Computed values

With transition-state theory on rev-vdW-DF2//r²SCAN+rVV10, we obtain for the reaction Hf(NMe2)4 → Hf(NMe2)3* + NMe2* (Hf(NMe2)4 = tetrakis(dimethylamido)hafnium) at a full inhibitor layer of butylsilane (bound by SiH3(nBu) → SiC4H10* + H2; 6.3 per nm²), less one molecule per cell, on clean Ru(0001) (1.57 nm² periodic slab, gas held at 10 Pa) (remark: not checked against measurements; a surface atom is drawn up, over an unknown barrier; from a constrained structure, not a true saddle; the reference layer relaxed to a lower form; with estimated vibrations) a log10 of the rate constant of the reaction from the adsorbed state in s⁻¹ (250 °C) of -55.7.
With transition-state theory on rev-vdW-DF2//r²SCAN+rVV10, we obtain for the reaction C12H28NSi* → CH3* + C11H25NSi* at a full inhibitor layer of (dimethylamino)dimethyl(octyl)silane (bound by SiMe2(nOct)(NMe2) → SiC12H28N* + ½ H2; 1.1 per nm²) on bare TiN(100) slab (1.78 nm² surface unit cell) (remark: r2SCAN+rVV10 missed its lab check on layers' densities and losses; a higher saddle may lie on the way; faster ways of decomposing weren't searched; the product can fall back, so it assumes a further step that takes 1 s; the products may lie far above their lowest places; the saddle may be that of another motion; with estimated vibrations) a log10 of the net rate per site in s⁻¹, ignoring competing reactions (150 °C) of -22.5, a log10 of the net rate per site in s⁻¹, ignoring competing reactions (250 °C) of -18.3, a log10 of the net rate per site in s⁻¹, ignoring competing reactions (350 °C) of -15.4 and a log10 of the net rate per site in s⁻¹, ignoring competing reactions (450 °C) of -13.4.
Calculations on MoOCl4 adsorbed on a full inhibitor layer of aniline (bound by aniline → C6H6N* + ½ H2; 2.7 per nm²) on bare W(110) (1.48 nm² cell, gas at 10 Pa) with transition-state theory on optB88-vdW//r²SCAN+rVV10 (remark: not checked against measurements; the inhibitors move aside, over an unknown barrier; with estimated vibrations) yield a log10 of the equilibrium fractional coverage by the intact molecule, ignoring reactions (400 °C) of 0.0.
With transition-state theory on ωB97M-V//r²SCAN+rVV10, we obtain for Si2H6 adsorbed on amorphous HfO2 with 6.7 OH per nm² (1.19 nm² cell, gas at 10 Pa) (remark: not checked against measurements; one patch of a glass that a learned potential made) a log10 of the equilibrium fractional coverage by the intact molecule, ignoring reactions (250 °C) of -5.3.
Calculations on the reaction [C6H5N]H* + Hf(NMe2)4 → [C6H5N]Hf(NMe2)3* + HNMe2 (Hf(NMe2)4 = tetrakis(dimethylamido)hafnium) at a full inhibitor layer of aniline (bound by aniline + OH* → C6H6N* + H2O; 3.3 per nm²), less one molecule per cell, on hydroxylated hexagonal La2O3(0001), with 10.0 OH per nm² (1.20 nm² cell) with optB88-vdW//r²SCAN+rVV10 (remark: not checked against measurements; the slab has a lower form; the surface has many forms, and lower ones may exist) yield a transition-state energy (relative to the separated reactants) of 0.12 eV, an activation barrier (from the adsorbed state) of 1.28 eV, a reaction energy (from the separated reactants to the adsorbed products) of -0.30 eV and a reaction energy (from the separated reactants to the separated products) of -0.23 eV.
Calculations on the reaction Zr(NMe2)4 → C8H23N4Zr* + H* (by C-H scission; Zr(NMe2)4 = tetrakis(dimethylamido)zirconium) on disordered RuO2 on Ru(0001) with an OH density of 3.8 nm⁻² (ruthenium native-oxide model) (1.57 nm² surface unit cell) with r²SCAN+rVV10 (remark: its electronic state is in doubt; one patch of a glass that a learned potential made) yield a H-O distance at the transition state (a bond that the reaction forms) of 1.31 Å, a C-H distance at the transition state (a bond that the reaction breaks) of 1.50 Å and a lower bound on the transition state's imaginary frequency of 1421 cm-1.
Calculations on the reaction O-H* + Hf(NEtMe)4 → O-Hf(NEtMe)3* + HNEtMe (Hf(NEtMe)4 = tetrakis(ethylmethylamido)hafnium) on dried a-SiO2 substrate with strained Si exposed at the surface and free OH at 1.4 groups/nm² (1.45 nm² periodic slab, gas held at 10 Pa) with transition-state theory on r²SCAN+rVV10 (remark: this method missed its lab check on sticking probabilities; no saddle was found; one patch of a glass that a learned potential made; the path is probably at a poor site; the slab has a lower form) yield a log10 of the net rate per site in s⁻¹, ignoring competing reactions (150 °C) of -1.2, a log10 of the net rate per site in s⁻¹, ignoring competing reactions (250 °C) of 2.2, a log10 of the net rate per site in s⁻¹, ignoring competing reactions (350 °C) of 3.9 and a log10 of the net rate per site in s⁻¹, ignoring competing reactions (450 °C) of 4.0.
With r²SCAN+rVV10, we obtain for the reaction O-[C4H12NSi]* + MoO2(acac)2 → O-MoO(acac)2(O[C4H12NSi])* (MoO2(acac)2 = bis(acetylacetonato)dioxomolybdenum) at a full inhibitor layer of bis(dimethylamino)dimethylsilane (bound by SiMe2(NMe2)2 + H* → SiC4H12N* + C2H7N; 1.8 per nm²) on a-Al2O3 (7.2 OH/nm²) (1.11 nm² surface unit cell) (remark: one patch of a glass that a learned potential made; the slab has a lower form) a Bader charge of the reacting Si atom at the transition state of 3.12 e and a Bader charge of the reacting Mo atom at the transition state of 2.74 e.
Calculations on the reaction [C4H9S]* + Ru(EtCp)(NC4H4) → EtCp* + [C4H9S]Ru(NC4H4) (Ru(EtCp)(NC4H4) = (ethylcyclopentadienyl)(pyrrolyl)ruthenium) at a full inhibitor layer of butanethiol (bound by BuSH → C4H9S* + ½ H2; 6.1 per nm²), less one molecule per cell, on clean Cu(111) (1.48 nm² surface unit cell) with r²SCAN+rVV10 (remark: not checked against measurements; an inhibitor lifts off the surface, over an unknown barrier; an unconfirmed saddle; includes a rearrangement of the surface; the top may be a constrained point on the way into the layer) yield a transition-state energy (relative to the separated reactants) of 2.02 eV and an activation barrier (from the adsorbed state) of 2.64 eV.
Calculations on the reaction Mo(PhEt)2 → C16H19Mo* + H* (by C-H scission; Mo(PhEt)2 = bis(ethylbenzene)molybdenum) on clean Co(0001) (1.47 nm² periodic slab, gas held at 10 Pa) with transition-state theory on optB88-vdW//r²SCAN+rVV10 (remark: r2SCAN+rVV10 missed its lab check on sticking probabilities; a higher saddle may lie on the way; a lower path may exist; with estimated vibrations) yield a log10 of the reverse rate constant in s⁻¹ (250 °C) of 5.0.